TaNb<sub>2</sub>Ge<sub>6</sub> (No. 21) by WC -> density of states within about 0.4 eV of the Fermi level 0.346 states/eV per atom
Na<sub>6</sub>TlBi (No. 166) by DFT (PBE) -> density of states within about 0.4 eV of the Fermi level 0.377 states/eV per atom
LaCu<sub>2</sub>Pt<sub>3</sub> (No. 65) by DFT (PBEsol) -> density of states within about 0.4 eV of the Fermi level 0.440 states/eV per atom, energy of mixing from LaCu5 and LaPt5 in the P6/mmm structure -124.5 meV/atom
NbMoSe<sub>2</sub>Te<sub>2</sub> (No. 187), Ta<sub>Nb</sub> center, substituted fraction x = 1/4 by r²SCAN+rVV10 (remark: doubtful) -> density of states within about 0.4 eV of the Fermi level 0.405 states/eV per atom
PtPdTe<sub>2</sub>S<sub>2</sub> (No. 6) by rev-vdW-DF2 -> density of states within about 0.4 eV of the Fermi level 0.378 states/eV per atom
Ti2CoAl3 (Pmm2) by DFT (PBEsol) -> density of states within about 0.4 eV of the Fermi level 0.798 states/eV per atom, spin polarisation near the Fermi level -0.12 %, largest spin moment on one atom 0.346 μB
bcc Fe by DFT (PBE) -> density of states within about 0.4 eV of the Fermi level 0.925 states/eV per atom, spin polarisation near the Fermi level 31.21 %, largest spin moment on one atom 2.173 μB, Drude plasma energy (mean over directions) 6.728 eV, resistivity times mean free path, ρλ (mean over directions) 5.402 10⁻¹⁶ Ω m² [measured: ordered moment 2.18 μB (for Fe, spin moment, 3d plus 4s, neutron diffraction), plasma energy 4.1 eV]
Ti2Ni2GeSi (P21/m) by r2SCAN meta-GGA (remark: doubtful: the average over energy may be far from the value at the Fermi level itself, and can even change the other way) -> density of states within about 0.4 eV of the Fermi level 0.489 states/eV per atom
TaNbTiSi<sub>6</sub> (No. 3) by DFT (PBE) -> density of states within about 0.4 eV of the Fermi level 0.286 states/eV per atom
MoGeSi (No. 107), Sn<sub>Ge</sub> center, substituted fraction x = 1/9 by DFT (PBE) -> density of states within about 0.4 eV of the Fermi level 0.199 states/eV per atom
NbWS<sub>4</sub> (No. 187), Mo<sub>W</sub> center, substituted fraction x = 1/4 by DFT (PBE) -> density of states within about 0.4 eV of the Fermi level 0.358 states/eV per atom
TiRu<sub>3</sub>O<sub>8</sub> (No. 148) by PBEsol+U -> density of states within about 0.4 eV of the Fermi level 0.663 states/eV per atom
Ta<sub>2</sub>NbN<sub>3</sub> (No. 174) by LAK -> density of states within about 0.4 eV of the Fermi level 0.093 states/eV per atom
SiC (Pmm2), N substituting for C (next to 4 C), under +2.4% of biaxial strain in the (010) plane, 1 in 16 by TPSS -> density of states within about 0.4 eV of the Fermi level 0.171 states/eV per atom
ZrTi<sub>3</sub>GaAl<sub>3</sub> (No. 6) by AM05 -> density of states within about 0.4 eV of the Fermi level 0.839 states/eV per atom
W<sub>2</sub>B (No. 140), Ti<sub>W</sub> center, -2% (001) epitaxial strain, dopant fraction 1/16 by BLYP -> density of states within about 0.4 eV of the Fermi level 0.522 states/eV per atom
SiSn (P3m1), Pb substituting for Sn (next to 4 Sn), 1 in 12 by DFT-LDA -> density of states within about 0.4 eV of the Fermi level 0.138 states/eV per atom
ZrTi<sub>2</sub>C (No. 194), P<sub>C</sub> center, 12.5% P-doped by DFT-LDA -> density of states within about 0.4 eV of the Fermi level 0.854 states/eV per atom
Ga<sub>6</sub>PAs<sub>3</sub>Sb<sub>2</sub> (No. 8), S<sub>As</sub> center (6-fold site), 16.7% S-doped by DFT (PBEsol) -> density of states within about 0.4 eV of the Fermi level 0.334 states/eV per atom
TaNbP2 (Cm), Si substituting for P (site 3 of 6), 1 in 18 by r2SCAN meta-GGA -> density of states within about 0.4 eV of the Fermi level 0.268 states/eV per atom
MoNiP (No. 189), Cu<sub>Ni</sub> center, substituted fraction x = 1/9 by DFT (PBEsol) -> density of states within about 0.4 eV of the Fermi level 0.658 states/eV per atom
HfMoS3Te (P3m1) by DFT (PBE) (remark: doubtful) -> density of states within about 0.4 eV of the Fermi level 0.236 states/eV per atom
Ba<sub>2</sub>TiRuO<sub>6</sub> (No. 123), H<sub>O</sub> center (next to 1 Ru and 1 Ti), 8.33% H-doped by AM05 -> density of states within about 0.4 eV of the Fermi level 0.337 states/eV per atom, spin polarisation near the Fermi level -0.22 %, net spin moment of the cell 0.250 μB, largest spin moment on one atom 0.059 μB
Mo<sub>3</sub>Al<sub>5</sub> (No. 47), Nb<sub>Mo</sub> center (next to 8 Al and 4 Mo), 16.7% Nb-doped by LDA (VWN) -> density of states within about 0.4 eV of the Fermi level 0.624 states/eV per atom
A15 Nb<sub>3</sub>Sb, v<sub>Nb</sub><sup>0</sup> center, periodic cell with 32 atoms by r2SCAN meta-GGA -> density of states within about 0.4 eV of the Fermi level 0.630 states/eV per atom
Ru<sub>2</sub>PtAg (No. 156) by DFT (PBE) -> density of states within about 0.4 eV of the Fermi level 0.708 states/eV per atom
bcc Pd by PW91 -> density of states within about 0.4 eV of the Fermi level 1.287 states/eV per atom
B2 NiAl (Pm-3m) by DFT (PBEsol) -> density of states within about 0.4 eV of the Fermi level 0.426 states/eV per atom
TaWSSe3 (P3m1), neutral S interstitial, 24-atom cell by r2SCAN meta-GGA (remark: doubtful: the average over energy may be far from the value at the Fermi level itself, and can even change the other way) -> density of states within about 0.4 eV of the Fermi level 0.271 states/eV per atom
Si<sub>8</sub>Ge<sub>3</sub>C (No. 6) by DFT (PBEsol) (remark: doubtful) -> density of states within about 0.4 eV of the Fermi level 0.289 states/eV per atom
ordered W<sub>0.5</sub>Mo<sub>0.5</sub>Si<sub>2</sub> (No. 67), W<sub>Mo</sub><sup>0</sup> center, periodic cell with 36 atoms by optB88-vdW -> density of states within about 0.4 eV of the Fermi level 0.123 states/eV per atom
LaRu<sub>4</sub>P<sub>12</sub> (No. 204) by r²SCAN+rVV10 -> density of states within about 0.4 eV of the Fermi level 0.217 states/eV per atom